Calculated properties

According to LDA, Bi2GaSbTe6 (#8) (remark: doubtful: it includes the strain energy of another functional's geometry) has a configurational energy relative to the ordered Pm structure containing 30% unlike pairs of 10.12 meV per atom.